Relaxed structures from a DFT study of the reaction BCl3(g) → BCl2* + Cl* (dissociative adsorption) at the two atoms of the upper terrace's last dimer (bare Si and bare Si) on otherwise H-covered Si(001)-2×1 with rebonded SB steps

They can include metastable forms and reference structures, such as a clean host or a free molecule. Learned potentials proposed many of the starting structures, and made any amorphous part.

A slab (BCl3H90Si204), relaxed in r2SCAN+rVV10 with the first 128 atoms held:
298
Lattice="15.3748 0 0 0 30.7495 0 0 0 25" pbc="T T F"
H 1.922 0.789 6
H 5.766 0.789 6
H 9.609 0.789 6
H 13.453 0.789 6
H 1.922 3.055 6
H 5.766 3.055 6
H 9.609 3.055 6
H 13.453 3.055 6
H 1.922 4.633 6
H 5.766 4.633 6
H 9.609 4.633 6
H 13.453 4.633 6
H 1.922 6.899 6
H 5.766 6.899 6
H 9.609 6.899 6
H 13.453 6.899 6
H 1.922 8.476 6
H 5.766 8.476 6
H 9.609 8.476 6
H 13.453 8.476 6
H 1.922 10.742 6
H 5.766 10.742 6
H 9.609 10.742 6
H 13.453 10.742 6
H 1.922 12.32 6
H 5.766 12.32 6
H 9.609 12.32 6
H 13.453 12.32 6
H 1.922 14.586 6
H 5.766 14.586 6
H 9.609 14.586 6
H 13.453 14.586 6
H 1.922 16.164 6
H 5.766 16.164 6
H 9.609 16.164 6
H 13.453 16.164 6
H 1.922 18.43 6
H 5.766 18.43 6
H 9.609 18.43 6
H 13.453 18.43 6
H 1.922 20.007 6
H 5.766 20.007 6
H 9.609 20.007 6
H 13.453 20.007 6
H 1.922 22.273 6
H 5.766 22.273 6
H 9.609 22.273 6
H 13.453 22.273 6
H 1.922 23.851 6
H 5.766 23.851 6
H 9.609 23.851 6
H 13.453 23.851 6
H 1.922 26.117 6
H 5.766 26.117 6
H 9.609 26.117 6
H 13.453 26.117 6
H 1.922 27.695 6
H 5.766 27.695 6
H 9.609 27.695 6
H 13.453 27.695 6
H 1.922 29.961 6
H 5.766 29.961 6
H 9.609 29.961 6
H 13.453 29.961 6
Si 1.922 1.922 6.968
Si 5.766 1.922 6.968
Si 9.609 1.922 6.968
Si 13.453 1.922 6.968
Si 1.922 5.766 6.968
Si 5.766 5.766 6.968
Si 9.609 5.766 6.968
Si 13.453 5.766 6.968
Si 1.922 9.609 6.968
Si 5.766 9.609 6.968
Si 9.609 9.609 6.968
Si 13.453 9.609 6.968
Si 1.922 13.453 6.968
Si 5.766 13.453 6.968
Si 9.609 13.453 6.968
Si 13.453 13.453 6.968
Si 1.922 17.297 6.968
Si 5.766 17.297 6.968
Si 9.609 17.297 6.968
Si 13.453 17.297 6.968
Si 1.922 21.14 6.968
Si 5.766 21.14 6.968
Si 9.609 21.14 6.968
Si 13.453 21.14 6.968
Si 1.922 24.984 6.968
Si 5.766 24.984 6.968
Si 9.609 24.984 6.968
Si 13.453 24.984 6.968
Si 1.922 28.828 6.968
Si 5.766 28.828 6.968
Si 9.609 28.828 6.968
Si 13.453 28.828 6.968
Si 0 1.922 8.327
Si 3.844 1.922 8.327
Si 7.687 1.922 8.327
Si 11.531 1.922 8.327
Si 0 5.766 8.327
Si 3.844 5.766 8.327
Si 7.687 5.766 8.327
Si 11.531 5.766 8.327
Si 0 9.609 8.327
Si 3.844 9.609 8.327
Si 7.687 9.609 8.327
Si 11.531 9.609 8.327
Si 0 13.453 8.327
Si 3.844 13.453 8.327
Si 7.687 13.453 8.327
Si 11.531 13.453 8.327
Si 0 17.297 8.327
Si 3.844 17.297 8.327
Si 7.687 17.297 8.327
Si 11.531 17.297 8.327
Si 0 21.14 8.327
Si 3.844 21.14 8.327
Si 7.687 21.14 8.327
Si 11.531 21.14 8.327
Si 0 24.984 8.327
Si 3.844 24.984 8.327
Si 7.687 24.984 8.327
Si 11.531 24.984 8.327
Si 0 28.828 8.327
Si 3.844 28.828 8.327
Si 7.687 28.828 8.327
Si 11.531 28.828 8.327
Si 0 3.844 9.63
Si 3.843 3.844 9.63
Si 7.688 3.844 9.63
Si 11.531 3.844 9.63
Si 3.861 11.526 9.616
Si 7.663 11.526 9.614
Si 11.548 11.527 9.616
Si 15.355 11.526 9.615
Si 3.863 26.911 9.616
Si 7.668 26.911 9.616
Si 11.551 26.911 9.616
Si 15.355 26.911 9.616
Si 3.869 15.38 9.669
Si 7.664 15.381 9.67
Si 11.559 15.38 9.668
Si 15.351 15.381 9.669
Si 3.876 19.219 9.71
Si 7.654 19.218 9.711
Si 11.565 19.219 9.71
Si 15.343 19.218 9.711
Si 3.868 23.056 9.669
Si 7.662 23.057 9.668
Si 11.556 23.056 9.669
Si 15.35 23.057 9.669
Si 3.845 7.718 9.794
Si 7.685 7.718 9.794
Si 11.534 7.718 9.794
Si 15.373 7.718 9.795
Si 3.846 30.719 9.795
Si 7.685 30.719 9.795
Si 11.533 30.719 9.795
Si 15.373 30.719 9.795
Si 1.922 3.844 10.944
Si 5.766 3.843 10.944
Si 9.609 3.844 10.944
Si 13.453 3.843 10.944
Si 1.92 11.498 10.871
Si 9.604 11.496 10.867
Si 1.922 26.94 10.869
Si 9.609 26.94 10.869
Si 5.763 11.579 10.958
Si 13.452 11.578 10.957
Si 1.923 15.381 10.955
Si 9.613 15.384 10.951
Si 1.922 19.218 11.007
Si 9.611 19.221 11.004
Si 1.922 23.056 10.953
Si 9.608 23.057 10.952
Si 5.765 26.857 10.958
Si 13.453 26.857 10.958
Si 5.766 15.427 11.074
Si 13.454 15.429 11.074
Si 5.765 23.009 11.073
Si 13.453 23.009 11.072
Si 1.922 7.758 11.235
Si 5.765 7.776 11.244
Si 9.61 7.756 11.232
Si 13.453 7.777 11.245
Si 5.765 19.22 11.173
Si 13.453 19.219 11.175
Si 1.922 30.679 11.234
Si 5.766 30.659 11.245
Si 9.609 30.679 11.234
Si 13.453 30.659 11.245
Si 1.921 13.394 12.163
Si 9.608 13.396 12.156
Si 1.922 25.043 12.161
Si 9.609 25.044 12.161
Si 5.761 13.47 12.34
Si 13.456 13.47 12.335
Si 1.924 17.269 12.307
Si 9.619 17.272 12.302
Si 1.922 21.168 12.305
Si 9.608 21.169 12.302
Si 5.765 24.966 12.338
Si 13.453 24.967 12.338
Si 1.922 2.01 12.428
Si 5.766 2.003 12.426
Si 9.609 2.01 12.429
Si 13.453 2.003 12.426
Si 1.922 5.677 12.429
Si 5.765 5.683 12.426
Si 9.609 5.677 12.429
Si 13.453 5.684 12.427
Si 1.921 9.849 12.526
Si 9.612 9.846 12.522
Si 1.922 28.588 12.525
Si 9.609 28.588 12.525
Si 5.763 9.877 12.558
Si 13.454 9.879 12.56
Si 5.762 17.273 12.554
Si 13.456 17.273 12.559
Si 5.765 21.164 12.557
Si 13.454 21.165 12.555
Si 5.765 28.557 12.56
Si 13.453 28.557 12.559
Si -0.001 2.638 13.642
Si 3.845 2.638 13.642
Si 7.686 2.638 13.642
Si 11.533 2.638 13.642
Si -0.001 5.049 13.642
Si 3.845 5.049 13.642
Si 7.686 5.049 13.642
Si 11.533 5.049 13.642
Si 0.062 13.134 13.57
Si 3.779 13.133 13.573
Si 7.748 13.116 13.562
Si 11.469 13.124 13.555
Si 0.062 25.303 13.567
Si 3.781 25.303 13.567
Si 7.75 25.303 13.567
Si 11.469 25.304 13.567
Si 0.023 10.635 13.738
Si 3.819 10.634 13.739
Si 7.712 10.622 13.734
Si 11.508 10.631 13.738
Si 0.024 27.802 13.737
Si 3.82 27.802 13.737
Si 7.711 27.802 13.737
Si 11.507 27.802 13.736
Si 0.118 17.181 13.807
Si 3.728 17.179 13.809
Si 7.807 17.193 13.792
Si 11.42 17.192 13.813
Si 0.116 21.256 13.805
Si 3.728 21.256 13.805
Si 7.803 21.255 13.805
Si 11.415 21.259 13.799
Si 0.71 15.067 14.905
Si 3.132 15.066 14.909
Si 8.405 15.065 14.869
Si 10.85 15.06 14.89
Si 0.711 23.369 14.901
Si 3.132 23.369 14.901
Si 8.399 23.369 14.901
Si 10.82 23.37 14.899
H -0.001 2.112 15.039
H 3.844 2.112 15.039
H 7.687 2.113 15.039
H 11.532 2.112 15.039
H -0.001 5.576 15.039
H 3.845 5.576 15.039
H 7.687 5.576 15.039
H 11.532 5.576 15.039
Si 0.715 19.219 14.983
Si 3.13 19.219 14.984
Si 8.405 19.22 14.987
Si 10.82 19.23 14.989
H 0.038 10.143 15.147
H 3.804 10.141 15.147
H 7.728 10.141 15.146
H 11.489 10.145 15.149
H 0.04 28.293 15.146
H 3.804 28.293 15.146
H 7.727 28.293 15.146
H 11.491 28.293 15.146
H 0.22 15.067 16.316
H 3.616 15.066 16.321
H 0.227 23.369 16.314
H 3.617 23.369 16.314
H 7.915 23.369 16.314
H 11.305 23.368 16.312
H 0.22 19.219 16.392
H 3.623 19.22 16.393
H 7.902 19.211 16.392
H 11.32 19.253 16.394
B 11.259 14.93 16.847
Cl 7.695 15.089 16.832
Cl 11.293 13.351 17.602
Cl 11.519 16.346 17.836

A slab (BCl3H90Si204), relaxed in r2SCAN+rVV10 with the first 128 atoms held:
298
Lattice="15.3748 0 0 0 30.7495 0 0 0 25" pbc="T T F"
H 1.922 0.789 6
H 5.766 0.789 6
H 9.609 0.789 6
H 13.453 0.789 6
H 1.922 3.055 6
H 5.766 3.055 6
H 9.609 3.055 6
H 13.453 3.055 6
H 1.922 4.633 6
H 5.766 4.633 6
H 9.609 4.633 6
H 13.453 4.633 6
H 1.922 6.899 6
H 5.766 6.899 6
H 9.609 6.899 6
H 13.453 6.899 6
H 1.922 8.476 6
H 5.766 8.476 6
H 9.609 8.476 6
H 13.453 8.476 6
H 1.922 10.742 6
H 5.766 10.742 6
H 9.609 10.742 6
H 13.453 10.742 6
H 1.922 12.32 6
H 5.766 12.32 6
H 9.609 12.32 6
H 13.453 12.32 6
H 1.922 14.586 6
H 5.766 14.586 6
H 9.609 14.586 6
H 13.453 14.586 6
H 1.922 16.164 6
H 5.766 16.164 6
H 9.609 16.164 6
H 13.453 16.164 6
H 1.922 18.43 6
H 5.766 18.43 6
H 9.609 18.43 6
H 13.453 18.43 6
H 1.922 20.007 6
H 5.766 20.007 6
H 9.609 20.007 6
H 13.453 20.007 6
H 1.922 22.273 6
H 5.766 22.273 6
H 9.609 22.273 6
H 13.453 22.273 6
H 1.922 23.851 6
H 5.766 23.851 6
H 9.609 23.851 6
H 13.453 23.851 6
H 1.922 26.117 6
H 5.766 26.117 6
H 9.609 26.117 6
H 13.453 26.117 6
H 1.922 27.695 6
H 5.766 27.695 6
H 9.609 27.695 6
H 13.453 27.695 6
H 1.922 29.961 6
H 5.766 29.961 6
H 9.609 29.961 6
H 13.453 29.961 6
Si 1.922 1.922 6.968
Si 5.766 1.922 6.968
Si 9.609 1.922 6.968
Si 13.453 1.922 6.968
Si 1.922 5.766 6.968
Si 5.766 5.766 6.968
Si 9.609 5.766 6.968
Si 13.453 5.766 6.968
Si 1.922 9.609 6.968
Si 5.766 9.609 6.968
Si 9.609 9.609 6.968
Si 13.453 9.609 6.968
Si 1.922 13.453 6.968
Si 5.766 13.453 6.968
Si 9.609 13.453 6.968
Si 13.453 13.453 6.968
Si 1.922 17.297 6.968
Si 5.766 17.297 6.968
Si 9.609 17.297 6.968
Si 13.453 17.297 6.968
Si 1.922 21.14 6.968
Si 5.766 21.14 6.968
Si 9.609 21.14 6.968
Si 13.453 21.14 6.968
Si 1.922 24.984 6.968
Si 5.766 24.984 6.968
Si 9.609 24.984 6.968
Si 13.453 24.984 6.968
Si 1.922 28.828 6.968
Si 5.766 28.828 6.968
Si 9.609 28.828 6.968
Si 13.453 28.828 6.968
Si 0 1.922 8.327
Si 3.844 1.922 8.327
Si 7.687 1.922 8.327
Si 11.531 1.922 8.327
Si 0 5.766 8.327
Si 3.844 5.766 8.327
Si 7.687 5.766 8.327
Si 11.531 5.766 8.327
Si 0 9.609 8.327
Si 3.844 9.609 8.327
Si 7.687 9.609 8.327
Si 11.531 9.609 8.327
Si 0 13.453 8.327
Si 3.844 13.453 8.327
Si 7.687 13.453 8.327
Si 11.531 13.453 8.327
Si 0 17.297 8.327
Si 3.844 17.297 8.327
Si 7.687 17.297 8.327
Si 11.531 17.297 8.327
Si 0 21.14 8.327
Si 3.844 21.14 8.327
Si 7.687 21.14 8.327
Si 11.531 21.14 8.327
Si 0 24.984 8.327
Si 3.844 24.984 8.327
Si 7.687 24.984 8.327
Si 11.531 24.984 8.327
Si 0 28.828 8.327
Si 3.844 28.828 8.327
Si 7.687 28.828 8.327
Si 11.531 28.828 8.327
Si 0 3.844 9.63
Si 3.844 3.844 9.63
Si 7.688 3.844 9.63
Si 11.531 3.844 9.63
Si 3.862 11.526 9.616
Si 7.664 11.526 9.614
Si 11.548 11.527 9.616
Si 15.356 11.526 9.615
Si 3.863 26.911 9.616
Si 7.668 26.911 9.616
Si 11.551 26.911 9.616
Si 15.355 26.911 9.616
Si 3.869 15.38 9.669
Si 7.663 15.381 9.669
Si 11.559 15.381 9.668
Si 15.351 15.381 9.669
Si 3.876 19.218 9.711
Si 7.654 19.218 9.711
Si 11.565 19.219 9.71
Si 15.343 19.218 9.711
Si 3.868 23.056 9.669
Si 7.662 23.057 9.668
Si 11.556 23.056 9.669
Si 15.35 23.057 9.668
Si 3.845 7.718 9.794
Si 7.685 7.718 9.794
Si 11.534 7.718 9.794
Si 15.373 7.718 9.795
Si 3.846 30.719 9.795
Si 7.685 30.719 9.795
Si 11.533 30.719 9.795
Si 15.373 30.719 9.795
Si 1.922 3.844 10.944
Si 5.766 3.843 10.944
Si 9.609 3.844 10.944
Si 13.453 3.843 10.944
Si 1.921 11.497 10.871
Si 9.603 11.497 10.867
Si 1.922 26.94 10.869
Si 9.609 26.94 10.869
Si 5.763 11.58 10.959
Si 13.453 11.577 10.955
Si 1.923 15.381 10.955
Si 9.613 15.384 10.95
Si 1.922 19.218 11.008
Si 9.61 19.22 11.004
Si 1.922 23.056 10.953
Si 9.608 23.057 10.952
Si 5.765 26.857 10.958
Si 13.453 26.857 10.958
Si 5.767 15.428 11.074
Si 13.454 15.43 11.073
Si 5.765 23.008 11.073
Si 13.453 23.009 11.072
Si 1.922 7.758 11.235
Si 5.765 7.777 11.244
Si 9.61 7.756 11.232
Si 13.454 7.777 11.245
Si 5.765 19.219 11.174
Si 13.454 19.219 11.174
Si 1.922 30.679 11.234
Si 5.766 30.659 11.245
Si 9.609 30.679 11.234
Si 13.453 30.659 11.245
Si 1.922 13.394 12.164
Si 9.609 13.397 12.156
Si 1.922 25.043 12.161
Si 9.609 25.044 12.161
Si 5.761 13.471 12.341
Si 13.457 13.469 12.332
Si 1.924 17.269 12.307
Si 9.617 17.271 12.303
Si 1.922 21.168 12.305
Si 9.607 21.169 12.302
Si 5.765 24.966 12.338
Si 13.453 24.967 12.338
Si 1.922 2.01 12.428
Si 5.766 2.003 12.426
Si 9.609 2.01 12.429
Si 13.453 2.003 12.426
Si 1.922 5.677 12.429
Si 5.765 5.684 12.426
Si 9.61 5.677 12.429
Si 13.453 5.684 12.426
Si 1.922 9.849 12.527
Si 9.612 9.847 12.523
Si 1.922 28.588 12.525
Si 9.609 28.588 12.525
Si 5.763 9.877 12.559
Si 13.454 9.878 12.559
Si 5.763 17.272 12.556
Si 13.456 17.274 12.558
Si 5.765 21.164 12.557
Si 13.454 21.166 12.555
Si 5.765 28.557 12.56
Si 13.453 28.557 12.559
Si -0.001 2.638 13.642
Si 3.845 2.638 13.642
Si 7.686 2.638 13.642
Si 11.533 2.638 13.642
Si -0.001 5.049 13.642
Si 3.845 5.049 13.642
Si 7.686 5.049 13.642
Si 11.533 5.049 13.642
Si 0.062 13.134 13.569
Si 3.779 13.134 13.573
Si 7.749 13.117 13.564
Si 11.472 13.124 13.552
Si 0.062 25.303 13.567
Si 3.781 25.303 13.567
Si 7.75 25.303 13.567
Si 11.469 25.303 13.567
Si 0.023 10.635 13.738
Si 3.82 10.635 13.739
Si 7.713 10.623 13.734
Si 11.509 10.632 13.737
Si 0.024 27.802 13.737
Si 3.82 27.802 13.737
Si 7.711 27.802 13.737
Si 11.507 27.802 13.736
Si 0.117 17.18 13.807
Si 3.728 17.179 13.81
Si 7.806 17.192 13.796
Si 11.42 17.191 13.81
Si 0.115 21.256 13.805
Si 3.728 21.256 13.805
Si 7.803 21.255 13.805
Si 11.415 21.259 13.798
Si 0.708 15.067 14.906
Si 3.131 15.066 14.91
Si 8.411 15.063 14.873
Si 10.855 15.057 14.887
Si 0.711 23.369 14.901
Si 3.132 23.369 14.901
Si 8.399 23.369 14.901
Si 10.82 23.37 14.899
H -0.001 2.112 15.039
H 3.844 2.112 15.039
H 7.687 2.113 15.039
H 11.532 2.112 15.039
H -0.001 5.575 15.04
H 3.845 5.575 15.039
H 7.687 5.576 15.039
H 11.532 5.576 15.039
Si 0.714 19.219 14.983
Si 3.129 19.219 14.984
Si 8.407 19.22 14.988
Si 10.821 19.23 14.987
H 0.036 10.145 15.148
H 3.805 10.141 15.148
H 7.729 10.142 15.147
H 11.491 10.147 15.148
H 0.04 28.293 15.146
H 3.804 28.293 15.146
H 7.727 28.293 15.146
H 11.491 28.293 15.146
H 0.215 15.067 16.316
H 3.615 15.066 16.322
H 0.227 23.369 16.314
H 3.617 23.369 16.314
H 7.915 23.369 16.314
H 11.306 23.367 16.312
H 0.219 19.219 16.392
H 3.623 19.22 16.393
H 7.905 19.212 16.394
H 11.322 19.256 16.392
B 11.323 14.945 16.835
Cl 7.716 15.079 16.844
Cl 11.51 13.374 17.584
Cl 11.509 16.377 17.819
